Simulation summary

With DFT (r2SCAN), we obtain for CuAgCr2Sn2Se8 (space group Imm2) a mean interatomic distance between silver and its 4 nearest neighbouring atoms of 2.564 Å.
With DFT (PBEsol), we obtain for CuAgBiO4 (space group P-1) a mean interatomic distance between silver and its 4 nearest neighbouring atoms of 2.046 Å.
With rev-vdW-DF2, we obtain for Ag2BiF8 (space group C2/m) a mean interatomic distance between silver and its 4 nearest neighbouring atoms of 2.042 Å.
Calculations on K4AgAu3Zr2S8 (space group C2) with DFT (PBEsol) yield a mean interatomic distance between silver and its 4 nearest neighbouring atoms of 2.549 Å and a mean interatomic distance between gold and its 4 nearest neighbouring atoms of 2.528 Å.
With hybrid DFT (HSE06), we obtain for Cu3AgCd2Ge2S2Te6 (space group P1) a mean interatomic distance between silver and its 4 nearest neighbouring atoms of 2.698 Å.
With DFT (PBEsol), we obtain for Ba2LiAgHfS5 (space group P-1) a mean interatomic distance between silver and its 4 nearest neighbouring atoms of 2.517 Å.